Simulation summary

O at the Σ27 (115)[1-10] symmetric tilt grain boundary in fcc Cu (solute in interstitial positions, 1.0 per nm² of boundary area) was studied in PBEsol + Landauer transport (remark: the same calculation in r2SCAN missed its lab check on pure metals' clean boundaries; may depend on the cell's size; may not be converged; the boundary changed form in its last relaxation), where its added area-specific resistance vs. the undoped boundary equals 0.111 fΩ m², its specific resistance (resistance × area) equals 0.233 fΩ m², its average probability of electron reflection equals 20.8 % and its ballistic Landauer conductance per unit area equals 0.8961 ×10¹⁵ S/m². Within LAK + Landauer transport, interstitial carbon in the asymmetric Σ75 52.2° grain boundary (3 -4 0)/(2 -11 10) of body-centred cubic molybdenum (site at rank 102 of 140 in descending stability according to a machine-learned interatomic potential, solute atoms per area 0.67 nm⁻²) (remark: the same calculation in r2SCAN missed its lab check on pure metals' clean boundaries) is found to have an added area-specific resistance vs. the undoped boundary of 0.063 fΩ m², a specific resistance (resistance × area) of 1.06 fΩ m², a mean probability of electron backscattering into the (3 -4 0) grain for incidence from that grain of 55.0 %, a mean probability of electron backscattering into the (2 -11 10) grain for incidence from that grain of 54.3 % and a ballistic Landauer conductance per unit area of 0.5150 ×10¹⁵ S/m². the Ti-decorated (21-31) twin boundary of hcp-Ru (substituted for Ru, areal solute concentration 3.21 atoms/nm²) was studied in PBEsol + Landauer transport (remark: the same calculation in r2SCAN missed its lab check on pure metals' clean boundaries; may not be converged), where its added area-specific resistance vs. the undoped boundary equals 0.104 fΩ m², its specific resistance (resistance × area) equals 0.871 fΩ m², its average probability of electron reflection equals 56.8 % and its ballistic Landauer conductance per unit area equals 0.6519 ×10¹⁵ S/m².